First-principles data

crystal & symmetry & case & theory & remark & result \\
\hline
OsTe2 & Pnnm & electrons & r²SCAN with spin–orbit coupling & The undoped crystal's own electrons and holes change the coefficient by 10 μV/K or more up to 10¹⁹ per cm³ at 900 K, and the second set's often at heavier doping and lower temperature too. Those values hang on the gap, and on giving electrons and holes the same relaxation time. r2SCAN usually makes a gap too narrow. HSE06 gives these bands a gap of 1.07 eV & Seebeck coefficient at 300 K (doping 1e+18 per cm³) -447 μV/K; Seebeck coefficient at 300 K (doping 1e+19 per cm³) -254 μV/K; Seebeck coefficient at 300 K (doping 1e+20 per cm³) -97 μV/K; Seebeck coefficient at 300 K (doping 1e+21 per cm³) -58 μV/K \\
OsBa2H6 & Fm-3m & 300 K & r2SCAN & - & frequency below which heat is carried (50%) 57 cm-1; frequency below which heat is carried (90%) 102 cm-1 \\
calcium fluorosilicate & Fm-3m & positive charge carriers (holes) & r²SCAN with spin–orbit coupling & The holes are so heavy that they may hop rather than move in bands, which the calculation assumes & Seebeck coefficient at 600 K (doping 1e+18 per cm³) 893 μV/K; Seebeck coefficient at 600 K (doping 1e+19 per cm³) 694 μV/K; Seebeck coefficient at 600 K (doping 1e+20 per cm³) 496 μV/K; Seebeck coefficient at 600 K (doping 1e+21 per cm³) 297 μV/K \\
zinc tantalate & P42/mnm & mobile electrons & HSE06 with spin–orbit coupling & - & Seebeck coefficient at 300 K (doping 1e+18 per cm³) -678 μV/K; Seebeck coefficient at 300 K (doping 1e+19 per cm³) -480 μV/K; Seebeck coefficient at 300 K (doping 1e+20 per cm³) -282 μV/K; Seebeck coefficient at 300 K (doping 1e+21 per cm³) -98 μV/K \\
CoZn4O5 & P3m1 & - & r²SCAN+U and PBEsol+U & signs depend on the cell's orientation & piezoelectric strain coefficient (d15) -12.8 pC/N; piezoelectric strain coefficient (d22) 0.8 pC/N; piezoelectric strain coefficient (d31) -5.6 pC/N; piezoelectric strain coefficient (d33) 11.4 pC/N \\
Ir3VCa2 & P63/mmc & - & r2SCAN & - & plasma energy 3.8 eV; root mean square Fermi speed 0.39 ×10⁶ m/s; states of both spins at Fermi level 0.61 per eV per atom; electron phonon coupling lambda 0.46; transport electron phonon coupling 0.50; phonon energy below which half of the transport coupling lies 15 meV \\
Ga2ZnGeN4 & I-42m & positive charge carriers (holes) & HSE06 with spin–orbit coupling & - & Seebeck coefficient at 900 K (doping 1e+18 per cm³) 776 μV/K; Seebeck coefficient at 900 K (doping 1e+19 per cm³) 577 μV/K; Seebeck coefficient at 900 K (doping 1e+20 per cm³) 381 μV/K; Seebeck coefficient at 900 K (doping 1e+21 per cm³) 195 μV/K \\
ordered LiTa0.5Nb0.5O3 & P4mm & mobile electrons & HSE06 with spin–orbit coupling & - & Seebeck coefficient at 900 K (doping 1e+18 per cm³) -652 μV/K; Seebeck coefficient at 900 K (doping 1e+19 per cm³) -454 μV/K; Seebeck coefficient at 900 K (doping 1e+20 per cm³) -256 μV/K; Seebeck coefficient at 900 K (doping 1e+21 per cm³) -74 μV/K \\
InCdSbSe & R3m & - & HSE06 with spin–orbit coupling & - & undoped conductivity over relaxation time (300 K) 0.017 ×10¹⁸ per Ω m s; undoped conductivity over relaxation time (600 K) 0.27 ×10¹⁸ per Ω m s; undoped conductivity over relaxation time (900 K) 0.84 ×10¹⁸ per Ω m s \\
anatase HfO2 & I41/amd & at 300 K & r2SCAN & - & frequency below which heat is carried (50%) 75 cm-1; frequency below which heat is carried (90%) 232 cm-1 \\
InBiSe2 & C2/m & - & HSE06 with spin–orbit coupling & - & undoped Seebeck coefficient (third, 300 K) -4 μV/K; undoped Seebeck coefficient (third, 600 K) -16 μV/K; undoped Seebeck coefficient (third, 900 K) -33 μV/K \\
Ca4AsNSe & I4mm & - & r²SCAN with spin–orbit coupling & - & undoped carriers of each sign (600 K) 1.6e+14 per cm³; undoped carriers of each sign (900 K) 2.1e+16 per cm³ \\
Pd3Bi2S2 & C2/m & electrons & r²SCAN with spin–orbit coupling & The undoped crystal's own electrons and holes change the coefficient by 10 μV/K or more up to 10²¹ per cm³ at 300 K, up to 10²¹ at 600 K and up to 10²¹ at 900 K, and the second set's often at heavier doping and lower temperature too. Those values hang on the overlap, and on giving electrons and holes the same relaxation time. r2SCAN can close a real gap. HSE06 gives these bands no gap & highest power factor over relaxation time (300 K) 0.68 ×10¹⁰ W/(m K² s); highest power factor over relaxation time (600 K) 2.2 ×10¹⁰ W/(m K² s); highest power factor over relaxation time (900 K) 3.7 ×10¹⁰ W/(m K² s) \\
SrCo2(PO4)2 & P-1 & - & r²SCAN+U & - & percent change of axes for 1 percent of volume (a) 0.25; percent change of axes for 1 percent of volume (b) 0.28; percent change of axes for 1 percent of volume (c) 0.37 \\
Ba3(PSe4)(PO4) & P-1 & holes & r²SCAN with spin–orbit coupling & - & Seebeck coefficient at 600 K (doping 1e+18 per cm³) 581 μV/K; Seebeck coefficient at 600 K (doping 1e+19 per cm³) 383 μV/K; Seebeck coefficient at 600 K (doping 1e+20 per cm³) 188 μV/K; Seebeck coefficient at 600 K (doping 1e+21 per cm³) 50 μV/K \\
Ti4Gd2O11 & C2/c & 300 K & r2SCAN & - & lattice thermal conductivity (a) 2.4 W/(m K); lattice thermal conductivity (b) 3.6 W/(m K); lattice thermal conductivity (c) 3.0 W/(m K) \\
ordered HgGe0.5Si0.5P2 & I-4 & - & r2SCAN & - & rms displacement along one axis at 298 K (Hg) 0.127 Å; rms displacement along one axis at 298 K (Ge) 0.085 Å; rms displacement along one axis at 298 K (Si) 0.084 Å; rms displacement along one axis at 298 K (P) 0.091 Å \\
SrSnF6 & Fm-3m & - & r2SCAN & has imaginary modes & static permittivity 4.3 \\
NiAs-type PtSb & - & - & r2SCAN & - & highest phonon energy 24 meV \\
CrCa2N3 & P-1 & - & r²SCAN with spin–orbit coupling & The undoped crystal's own electrons and holes change the coefficient by 10 μV/K or more up to 10¹⁹ per cm³ at 900 K, and the second set's often at heavier doping and lower temperature too. Those values, of which some even have their sign reversed, hang on the gap, and on giving electrons and holes the same relaxation time. r2SCAN usually makes a gap too narrow. HSE06 gives these bands a gap of 2.04 eV & undoped conductivity over relaxation time (best conducting, 600 K) 0.0010 ×10¹⁸ per Ω m s; undoped conductivity over relaxation time (best conducting, 900 K) 0.043 ×10¹⁸ per Ω m s; undoped conductivity over relaxation time (second, 600 K) 0.00064 ×10¹⁸ per Ω m s; undoped conductivity over relaxation time (second, 900 K) 0.026 ×10¹⁸ per Ω m s; undoped conductivity over relaxation time (third, 600 K) 0.00037 ×10¹⁸ per Ω m s; undoped conductivity over relaxation time (third, 900 K) 0.015 ×10¹⁸ per Ω m s \\
ordered BaHf0.125Ti0.875O3 & I4mm & mobile electrons & r²SCAN with spin–orbit coupling & - & Seebeck coefficient at 900 K (doping 1e+18 per cm³) -629 μV/K; Seebeck coefficient at 900 K (doping 1e+19 per cm³) -430 μV/K; Seebeck coefficient at 900 K (doping 1e+20 per cm³) -234 μV/K; Seebeck coefficient at 900 K (doping 1e+21 per cm³) -78 μV/K \\
ytterbium tetraboride & P4/mbm & - & r2SCAN & - & states at Fermi level with spin-orbit coupling 0.77 per eV per atom \\
PbK2P4O12 & I-4 & - & r2SCAN & - & largest Pockels coefficient 4.36 pm/V; largest n3r 18.3 pm/V; largest n3r over the permittivity along the field 1.65 pm/V \\
W7Ti & P4/mmm & - & PBEsol with spin–orbit coupling & - & plasma energy 5.9 eV; root mean square Fermi speed 0.72 ×10⁶ m/s; coupling weighted logarithmic mean phonon energy 20 meV; coupling weighted root mean square phonon energy 23 meV; lambda times mean square phonon energy 94 meV²; phonon energy below which half of lambda lies 20 meV \\